DFT results

A neutral Mo interstitial (Mo_i) in NbMo2ReS8 (Pmm2) (24-atom host supercell) was studied in r2SCAN+D3(BJ) (remark: doubtful: the cells may differ in a second way, such as a distortion that only some of them made, so their differences needn't come from the stated change), where its density of states within about 0.4 eV of the Fermi level equals 0.310 states/eV per atom.

Within PBEsol, a Mn dopant on a Cu site (Mn_Cu) (4-fold site) in La2Cu3AuAs4 (C222) (1 in every 9 substituted) is found to have a density of states within about 0.4 eV of the Fermi level of 0.329 states/eV per atom, a spin polarisation near the Fermi level of -26.00 %, a net spin moment of the cell of 3.878 μB and a largest spin moment on one atom of 3.382 μB.

Within r2SCAN, a neutral Mn antisite on the P site (Mn_P) in CaMnRhP2 (I-4m2) (25-atom host supercell) is found to have a density of states within about 0.4 eV of the Fermi level of 0.481 states/eV per atom, a spin polarisation near the Fermi level of 0.17 %, a net spin moment of the cell of 20.94 μB and a largest spin moment on one atom of 3.448 μB.

Within SOGGA, Cu2Ni3Ge2 (R-3m) is found to have a density of states within about 0.4 eV of the Fermi level of 0.468 states/eV per atom.

Pb substituting for Sb in Pt4Pd3Sb (C2/m) (1 in 4) was studied in optB88-vdW (remark: doubtful: the k-mesh, or the interpolation on it, may be too coarse), where its density of states within about 0.4 eV of the Fermi level equals 1.028 states/eV per atom.

CeMnSi (P4/nmm) was studied in PBEsol, where its density of states within about 0.4 eV of the Fermi level equals 1.981 states/eV per atom.

Within PBEsol, a neutral Mg vacancy (V_Mg) in Mg2LaNi9 (R-3m) (36-atom host supercell) is found to have a density of states within about 0.4 eV of the Fermi level of 1.178 states/eV per atom, a net spin moment of the cell of 0.001 μB and a largest spin moment on one atom of 0.000 μB.

Within r2SCAN, neutral N in an interstitial position (N_i) in LaNi6Ge4 (P-6m2) (33-atom host supercell) is found to have a density of states within about 0.4 eV of the Fermi level of 0.542 states/eV per atom.

Within PBEsol, a neutral N antisite on the C site (N_C) (next to 3 Hf and 3 V) in Hf5VC2N4 (P3m1) (48-atom host supercell) (remark: doubtful: the cells may differ in a second way, such as a distortion that only some of them made, so their differences needn't come from the stated change) is found to have a density of states within about 0.4 eV of the Fermi level of 0.305 states/eV per atom.

Within HSE06+D3(BJ), In4SSe2Te3 (Cm) is found to have a density of states within about 0.4 eV of the Fermi level of 0.060 states/eV per atom.

Within optB88-vdW, a Zr dopant on a Ba site (Zr_Ba) (7-fold site) in Ba3Zn3Ga (P-1) (1 in every 12 substituted) is found to have a density of states within about 0.4 eV of the Fermi level of 0.809 states/eV per atom.

WTlO4 (Cmmm) was studied in PBEsol, where its density of states within about 0.4 eV of the Fermi level equals 0.297 states/eV per atom.